[PET-OMat-S (machine-learned potential)] Fe1 Zn12 (space group Im-3) (remark: without LO-TO splitting): highest-frequency Γ mode without LO–TO splitting = 218 cm^-1